Simulation summary

Calculations on a (010)-oriented zinc tungsten oxide surface (space group P2₁/c) (11.7 Å slab) with HSE06 (remark: doubtful: the cells may differ in a second way, such as a distortion that only some of them made, so their differences needn't come from the stated change) yield a calculated energy band gap of 4.0 eV.
With PBEsol, we obtain for Sr2InGa3O8 (space group R-3m) a calculated energy band gap of 1.9 eV.
With HISS+SOC, we obtain for the (100) surface of HgGeSe (space group P21/m) (11.8 Å film) a calculated energy band gap of 0.0 eV.
Calculations on the (001) surface of lanthanum rhodium germanide (LaRhGe₂) (space group Cmcm) (6.5 Å slab) with HISS yield a calculated energy band gap of 0.0 eV.